First-principles data

According to r²SCAN, the (001) facet of LaMnNiGe2 (lanthanum manganese nickel germanide) (space group I-4m2) (terminated by Ge over MnNi and, on the other side, terminated by La over Ge) has a γ_avg of 1.36 J m-2 and an isotropic part of the mean tensile surface stress of 0.1 N/m.